Calculated properties

When Ir(CO)$_4$* → Ir(CO)$_3$* + CO* on Ir(111) is calculated with harmonic transition-state theory on r²SCAN+rVV10//rev-vdW-DF2 (remark: the same calculation in rev-vdW-DF2 missed its lab check on barriers), the log10 of the backward rate constant in s⁻¹ (300 °C, per site at unit coverages) is 5.3.
We ran r²SCAN-D4/SMD//B3LYP-D4 on the aqueous cleavage of the Ge-O bond of GeH3-OH by H3PO4 (3 further explicit waters, etchant at 1 mol/L, an alternative to the lowest path found, associative path) (remark: this method missed its lab check; rough, as a constrained structure stands in for a saddle; a structure keeps a stray imaginary mode) and found that its Gibbs energy barrier at 25 °C (largest rise from the reactants or any minimum reached first) is 44.3 kJ/mol.
When a 4-atom Sn cluster on bare AlN(10-10) (lowest form found, unreacted with the surface) is calculated with DFT (PBEsol) (remark: the same calculation in r2SCAN+rVV10 missed its lab check; the program warned about an electronic state), the binding energy per atom against free atoms (positive if bound) is 3.58 eV.
We ran ωB97M-V//ωB97X-D3(BJ) on the gas-phase dissociation IrMe(CO)2⁻ → Ir(CO)2 + CH3⁻ (remark: not checked against measurements) and found that its dissociation energy at 0 K is 3.76 eV.
We ran optB88-vdW//rev-vdW-DF2 on the decomposition of the BO adsorbate to B and O adatoms on aluminum-terminated RuAl(100) (remark: the same calculation in rev-vdW-DF2 missed its lab check) and found that its activation barrier from the adsorbed reactant is 1.84 eV.
When [Ni(H$_2$O)$_6$]²⁺ + C$_6$H$_{12}$NO$_4$⁻ = [Ni(C$_6$H$_{12}$NO$_4$)(H$_2$O)$_2$]⁺ + 4 H$_2$O (aqueous) (ligand, in any protonation state: bicinate) is calculated with ωB97M-V/SMD//B3LYP-D4 with 12 explicit outer waters (remark: this method missed its lab check; the method's mean absolute error on like measurements is 1.8 log units), the log10 of the binding constant at 25 °C is 11.1 and the standard Gibbs energy of reaction at 25 °C is -63.2 kJ/mol.
When the H interstitial paired with the H interstitial in baddeleyite (ZrO$_2$) (charge 0, C1 symmetry, local vibrational mode: the highest of 4, mainly a stretch of H-H) is calculated with DFT (r2SCAN), the anharmonic fundamental wavenumber (along this mode alone) is 4026 cm-1, the anharmonic first-overtone wavenumber is 7818 cm-1, the anharmonic fundamental wavenumber (with D in place of both H) is 2896 cm-1, the anharmonic H/D wavenumber ratio is 1.390 and the anharmonic change of the wavenumber (from the harmonic one) is -5.4 %.
We ran r²SCAN+rVV10+SOC on Ti on S's site in free-standing monolayer 1T-SnS2 (remark: the same atoms are lower as another defect; an unsure charge correction; such values missed their lab check) and found that its transition level above valence band (+2/+1) is 0.51 eV, its transition level below conduction band (+2/+1) is 1.44 eV and its transition level relative to the vacuum level (+2/+1) is -6.60 eV.